| Compound | Symmetry | Theory | Volume [Å^3/atom] |
|---|---|---|---|
| Sc2PdCu2 | I4/mmm | PET-OMat-S (machine-learned potential) | 16.4 |
| NbMoCuAl3 | P63mc | PET-OMat-S (machine-learned potential) | 14.8 |
| YbPd4Pt | Cmmm | SevenNet-0 (machine-learned potential) | 18.2 |
| Sr2CdO3 | P-3m1 | r2SCAN+rVV10 | 15.4 |
| Ga6As3P2Sb | Cm | r2SCAN | 23.0 |
| RuPb2 | P42/mnm | HISS | 25.3 |
| CoTeI | C2/m | LDA | 24.3 |
| ErRu2Sn | I4/mmm | PET-OMat-S (machine-learned potential) | 17.8 |